Computed values

Formula, Space group, Case, Method, Result
Cu1 Pd3 Sb4 Sr2, P4̄m2, "Sn_Sb (site 3 of 3), 1 in 16", HSE06, D(E) averaged from about 0.4 eV below to about 0.4 eV above E_F 0.331 states/eV per atom
Ga1 Ir2 Ti1, I4/mmm, "neutral Bᵢ, 32-atom cell", HSE06, D(E) averaged from about 0.4 eV below to about 0.4 eV above E_F 0.195 states/eV per atom
NbPd4, I4/m, "neutral Pd vacancy, 40-atom cell", vdW-DF2, D(E) averaged from about 0.4 eV below to about 0.4 eV above E_F 0.752 states/eV per atom
Ag2 Al1 In1 Pd2 Zr2, P4̄m2, -, r²SCAN, D(E) averaged from about 0.4 eV below to about 0.4 eV above E_F 0.399 states/eV per atom
Br4 O1 Tl1 W1, C2/m, -, BEEF-vdW, D(E) averaged from about 0.4 eV below to about 0.4 eV above E_F 0.583 states/eV per atom
Fe2 Ir1 Zr3, P4/mmm, -, r²SCAN, D(E) averaged from about 0.4 eV below to about 0.4 eV above E_F 0.591 states/eV per atom; spin polarisation near the Fermi level 15.92 %; maximum local spin moment 1.422 μB
Ga3 Mn2, P4/m, "Sn_Ga (next to 8 Ga and 4 Mn), 1 in 18", PBEsol, D(E) averaged from about 0.4 eV below to about 0.4 eV above E_F 0.564 states/eV per atom; spin polarisation near the Fermi level -18.04 %; maximum local spin moment 2.602 μB
beta-Ta₂N, -, -, HSE06, D(E) averaged from about 0.4 eV below to about 0.4 eV above E_F 0.270 states/eV per atom